silver indium gallium sulfide Ag2InGaS4 (I-4)
functional: r2SCAN+rVV10
bulk modulus: 67 GPa

ruthenium silicide RuSi2 (Cmce)
functional: DFT-r2SCAN
bulk modulus: 201 GPa

Ag18PdN6Se5O18 (P1)
functional: DFT-r2SCAN
bulk modulus: 58 GPa

strontium indium arsenide SrIn2As2 (P6_3/mmc)
functional: r2SCAN+rVV10
bulk modulus: 53 GPa

MgPd3Ga2 (P-3m1)
functional: DFT-r2SCAN
bulk modulus: 139 GPa

Ca-Ag-Sn compound Ca3Ag2Sn (P-3m1)
functional: DFT-r2SCAN
bulk modulus: 42 GPa

hafnium zirconium nitride HfZr3N2 (P-3m1)
functional: DFT-r2SCAN
bulk modulus: 161 GPa

strontium manganese oxide Sr13Mn8O30 (P-1)
functional: r2SCAN+U
bulk modulus: 109 GPa

scandium oxide Sc4O5 (I4/m)
functional: r2SCAN+rVV10
bulk modulus: 175 GPa

Co-Ni-Cu compound Co2Ni4Cu (R-3m)
functional: DFT-r2SCAN
bulk modulus: 211 GPa

neodymium palladium germanide NdPd2Ge (Pnma)
functional: DFT-r2SCAN
bulk modulus: 117 GPa

strontium hafnium oxide Sr4Hf3O10 (I4/mmm)
functional: DFT-r2SCAN
bulk modulus: 153 GPa